DFT results

According to DFT (r2SCAN), an yttrium dopant on an aluminum site (YAl) in alpha-aluminium oxide (R$\bar{3}$c, No. 167) (defect charge of 0) (remark: such values missed their lab check, which had only other elements) has an initial-state Al 2p BE shift vs. pristine bulk (one atom at 2.9 Å from the defect center, lower-valued of 2 distinct environments there) of -0.10 eV and an initial-state ΔE$_B$(Al 2p) w.r.t. perfect crystal (avg. of 3 atoms at r = 2.9 Å from defect center, higher-valued of 2 site types at this r) of 0.00 eV.